With r²SCAN+rVV10, we obtain for the reaction O-Mg(C5H5)* + H2O → O-Mg(OH)* + CpH (co-reactant's ligand exchange; following O-H* + MgCp2 → O-Mg(C5H5)* + CpH; the grafted Mg is bonded to one O and one OH of the surface) on OH-terminated α-cristobalite SiO2(101), 4.9 single SiOH/nm² (slab model with a 1.63 nm² lateral cell) a Bader charge of the reacting Mg atom at the transition state of 1.76 e, a Bader charge of the reacting O atom at the transition state of -1.28 e and a Bader charge of the reacting H atom at the transition state of 0.41 e.